DFT results

Crystal	Symmetry	Theory	Remark	Mixing energy relative to Ba₃MgO and Sr₃MgO in the Pm3̄m structure [meV/atom]
tetragonal BaSr₂MgO	P4/mmm	r²SCAN	doubtful: the cell and its end members may not have kept one structure	1.553